Calculated properties

Q: What does r2SCAN+rVV10 give for the reaction Hf(NMe2)4 → C8H23HfN4* + H* (by C-H scission; Hf(NMe2)4 = tetrakis(dimethylamido)hafnium) at a full inhibitor layer of CF3COOH (bound by CF3COOH → C2O2F3* + ½ H2; 6.3 per nm²), less one molecule per cell, on bare Ru(0001) surface (in-plane cell area 1.57 nm²)?
A: The QTAIM charge of the reacting Ru atom at the transition state is 0.04 e, the QTAIM charge of the reacting C atom at the transition state is 0.56 e and the QTAIM charge of the reacting H atom at the transition state is -0.15 e.

Q: What does HISS give for interstitial Ga (Ga(i)) in beta-Ga2O3 in C2/m (total magnetic moment 0 μB for q = +3 and 1 μB for q = +2) (remark: one charge is never the lowest (negative U))?
A: The ΔQ in the one-dimensional configuration coordinate diagram (+3/+2) is 3.15 amu^½ Å and the maximum ionic displacement between the +3 and +2 charge states is 0.21 Å.